[HSE06 hybrid DFT] Sn7C [P-43m]: D(E) averaged from about 0.4 eV below to about 0.4 eV above EF = 0.245 states/eV per atom
[r2SCAN meta-GGA] Ga2RuY6(10-10) slab [P-62m], 6.7 Å thick film: workfunction = 3.04 eV
[DFT (PBEsol)] HgCd2O3 [R-3m] (remark: without LO-TO splitting): top zone-centre optical mode = 646 cm^-1
[r2SCAN meta-GGA] MgPb2S3 [Immm], (100) surface, 7.9 Å film: calculated E_gap = 2.00 eV
[rev-vdW-DF2] PtSn4S5Se5 [Cm]: E_form = -0.43 eV atom⁻¹
[DFT (PBEsol)] Rb2KTlBr4 [P2/m], neutral Rb vacancy (site 2 of 2), 32-atom cell (remark: doubtful: the moment doesn't fit the electron count, so bands are partly filled on this k-mesh): total magnetization of the cell = 0.735 Bohr magnetons, largest local magnetic moment (spin contribution) = 0.049 Bohr magnetons
[r2SCAN meta-GGA] Ga2CuSc [Cmcm], Cu-site Pt (Pt_Cu), sublattice concentration 1/8: substitution energy E_sub = -1.78 eV
[MVS] LaRuNAs [P4/nmm], (100) surface, 6.1 Å film: D(E) averaged from about 0.2 eV below to about 0.2 eV above EF = 0.489 states/eV per atom
[DFT (PBEsol)] Pd4Si [P4/nbm]: D(E) averaged from about 0.2 eV below to about 0.2 eV above EF = 0.456 states/eV per atom, modulus of rigidity (Hill average) = 40.57 GPa, Young's modulus E in the Hill approximation = 113.4 GPa, elastic constant C11 = 256.6 GPa, elastic constant C12 = 165.3 GPa, elastic constant C13 = 149.7 GPa; vs measured: Pd4Si (amorphous): shear modulus = 35.5 GPa (293 K), Young's modulus = 87.9 GPa (298 K, pulse-echo)
[optPBE-vdW] Mo2W3Nb3 [Immm]: D(E) averaged from about 0.2 eV below to about 0.2 eV above EF = 0.494 states/eV per atom
[PET-OMAD-S (machine-learned potential)] Al2Nb3ZrC2 [P3m1]: incompressibility = 149 GPa
[WC] RhHfP [P31m], neutral Hf on the Rh site (Hf_Rh), 27-site supercell: D(E) averaged from about 0.4 eV below to about 0.4 eV above EF = 0.475 states/eV per atom